Simulation summary

monoclinic C₁₀H₈I₂N₂Pd in C2/c was studied in r2SCAN+rVV10 shifted to the HSE06 gap, where its static refractive index n(0) equals 2.09, its electronic part of the relative permittivity (ε_el) equals 4.35, its refractive index n (λ = 589 nm) equals 2.24, its Δn(λ → ∞) equals 0.548, its birefringence (λ = 589 nm) equals 0.667 and its direct optical absorption onset E_onset at 1 μm⁻¹ equals 2.77 eV.
cubic N1 Ni8 in Fm3̄m was studied in DFT (r2SCAN), where its mean atoms-in-molecules (AIM) basin volume for Ni equals 10.5 Å^3 and its mean atoms-in-molecules (AIM) basin volume for N equals 7.1 Å^3.
Within DFT (r2SCAN), hexagonal B1 Nb1 Ru1 in P6̄2m is found to have a Nb 4d partial density of states at the Fermi level per eV per Nb atom of 0.69, a Ru 4d partial density of states at the Fermi level per eV per Ru atom of 0.72 and a B 2p partial density of states at the Fermi level per eV per B atom of 0.17.
monoclinic Rb1 Se5 Tl1 in Cm was studied in r2SCAN+rVV10, where its incompressibility equals 25 GPa.